First-principles data

r2SCAN ΔSCF on r2SCAN+rVV10 geometries gives a surface Co atom (bonded to 7 Si, and to Hf of the adsorbate; 0.6 Å below the adsorbate-free surface's top heavy atom; one of 3 alike) beside reacted HfCl4 (split into Cl3Hf (on Co and Si) and Cl (on Co and Si)) on clean Si-Co-Si trilayer-terminated CoSi₂(111) (areal coverage of 0.91 per square nanometer) (remark: its lab check passed, but had no case like this; other products may be lower) a core-level Co 2p3/2 binding-energy shift (relative to the substrate's own line) of -0.11 eV, an initial-state part of the Co 2p3/2 shift (relative to the substrate's own line) of 0.03 eV and a final-state (screening) part of the Co 2p3/2 shift (relative to the substrate's own line) of -0.14 eV.

RPBE ΔSCF on r2SCAN+rVV10 geometries gives a surface Co atom (bonded to H and 9 Co; level with the adsorbate-free surface's top heavy atom; one of 4 alike) beside reacted SiH2Cl2 (split into Cl2Si (on Co) and 2 × H (on Co)) on bare Co(0001) (coverage 1.19 per nm²) (remark: its lab check passed, but had no case like this; other products may be lower; about the mean of a spin-split line) a core-level Co 2p3/2 binding-energy shift (relative to the substrate's own line) of -0.13 eV.